Calculated properties

Compound  Space group  Case  Method  Remark  Result  measured
Al2AsSb  R-3m  (010) surface, 5.7 Å film  PBEsol  -  surface energy σ 0.89 J/m2  -
Co4FeGe  -  thin (100)-oriented layer, ca. 15 Å thick, in the ordered crystal's own setting  PBEsol  -  a 3.473 Å; unit-cell edge length b 5.034 Å; mean nearest-neighbour distance 2.410 Å; height difference Δz between the highest and lowest atoms 13.45 Å  -
Mg4La5Al  P4/mmm  (110) surface, 5.5 Å film  BEEF-vdW  doubtful: it includes the strain energy of another functional's geometry  surface energy σ 0.90 J/m2  -
B2Cr3  P4/mbm  -  HSE06  -  computed VBM–CBM gap 0.00 eV  B2Cr3 (phase not stated): band gap 0 eV (metallic, no gap)
As2GaK2Li  Cmce  (110)-oriented surface, 9.6 Å thick film  optB88-vdW  -  electron affinity χ 2.61 eV  -
HfZr2STe5  Cm  sheet, 2 layers  HSE06+D3(BJ)  -  computed VBM–CBM gap 0.00 eV  -
Ba3O9Ru2Zr  P63/mmc  Cl-for-O substitution (Cl_O) (next to 2 Ru), sublattice concentration 1/18  HSEsol  doubtful: the cells may differ in a second way, such as a distortion that only some of them made, so their differences needn't come from the stated change  density of states within about 0.4 eV of the Fermi energy 0.146 states/eV per atom  -
C2GaSnZr4  P-6m2  (11-20)-oriented surface, 8.3 Å thick film  PBEsol  -  surface energy σ 2.13 J/m2  -
Ag8Ga4Sr  C2/m  neutral Ga vacancy (V_Ga), supercell size: 26 atoms  r2SCAN+SOC  -  density of states within about 0.4 eV of the Fermi energy 0.319 states/eV per atom  -
Al3GaN2Sb2  Cmm2  S-for-Sb substitution (S_Sb), sublattice concentration 1/8  r2SCAN  -  density of states within about 0.4 eV of the Fermi energy 0.209 states/eV per atom  -
RuSi2TiV  Pmc21  -  SG4  -  formation energy -0.72 eV atom⁻¹  -
Co2AgCu  I4/mmm  Ni substituting for Cu, 1 in 9  BEEF-vdW  doubtful: it includes the strain energy of another functional's geometry  energy of substitution -0.10 eV  -